PBEsol on HSE06 geometries predicts that the Y_Al-Y_Al complex in wurtzite AlN (P6_3mc) (charge -1, spin 1/2, about Cs symmetry, nucleus: Al with 4 N at 1.82 to 1.91 Å, 3.13 Å from the atom with the most spin, mean of 2 alike) (remark: the isotropic part lacks core polarization) has an isotropic ²⁷Al hyperfine coupling a of 30.1 MHz and an axial ²⁷Al hyperfine coupling b (A∥ = a + 2b) of 0.70 MHz.